Ti6Sn7O26 (P-421m) by DFT (r2SCAN) => calculated smallest valence-to-conduction band separation at the same k-point 1.95 eV